Calculated properties

Q: What does HSE06 give for the (110) facet of Ga2NiRh3 [P4/mmm] (thickness t = 4.2 Å)?
A: The spin polarisation near the Fermi level is -24.57 % and the largest spin moment on one atom is 1.375 μB.

Task: estimate the MS1 result for AlCu3Ni [R3m] (remark: doubtful).
Answer: spin polarisation near the Fermi level -25.05 %

Q: What does HSE06 give for Zn_Al (site 2 of 2) in Al3Co4Ta [I4/mmm] (1 of 12 replaced) (remark: doubtful)?
A: The spin polarisation near the Fermi level is -21.14 % and the net spin moment of the cell is 11.37 μB.

Q: What does PBEsol give for neutral V_Si in Co2MnSi [P4/mmm] (32-atom supercell) (remark: doubtful: the average over energy may be far from the value at the Fermi level itself, and can even change the other way)?
A: The spin polarisation near the Fermi level is 64.12 %.

Task: estimate the r2SCAN result for the (110) facet of MnNi2Zn [Fm-3m] (thickness t = 6.0 Å) (remark: doubtful).
Answer: spin polarisation near the Fermi level -34.85 %

Q: What does PBEsol give for Co2Fe4SiSn [P-4m2] (remark: doubtful: the average over energy may be far from the value at the Fermi level itself, and can even change the other way)?
A: The spin polarisation near the Fermi level is -14.97 %.

Task: estimate the HSE06 result for the (110) facet of AgCoY2 [P4/mmm] (thickness t = 9.5 Å).
Answer: spin polarisation near the Fermi level 13.91 % and largest spin moment on one atom 1.722 μB

Task: estimate the HSE12 result for Co_Ti in B11 AuTi (1 of 16 replaced).
Answer: spin polarisation near the Fermi level 0.57 %, net spin moment of the cell 2.978 μB and largest spin moment on one atom 2.186 μB